Calculated properties

We ran r²SCAN, with a whole hole on β-aluminium titanate in Cmcm (element: O, hole: whole) and found that its first inflection point of the O K-edge with a full core hole is 530.9 eV, its position of the first O K-edge XANES peak (full core hole) is 531.4 eV, its O K-edge XANES first-peak cross section (full core hole) is 0.326 Mb and its photon energy of the most intense O 1s NEXAFS resonance with a full core hole is 538.6 eV.